{"compound": "V-substituted 3C-SiC (F-43m) at a doping level of 1.5×10²¹ atoms/cm³ (3.12% of Si lattice positions)", "system": "periodic impurity array (q = 0), undoped r2SCAN latt. params., site sym. -42m, w/o SOC", "method": "LAK on r2SCAN geometries", "remark": "not checked against measurements; another form is close in energy, and other methods may prefer it", "calculated mean energy of the lowest majority-spin V d level in the gap (above the valence band edge) [eV]": 1.27, "calculated bottom of the lowest majority-spin V d level in the gap (above the valence band edge) [eV]": 1.19, "calculated top of the lowest majority-spin V d level in the gap (above the valence band edge) [eV]": 1.34, "filling of the lowest majority-spin V d level in the gap [%]": 100, "share on V of the lowest majority-spin V d level in the gap [%]": 82}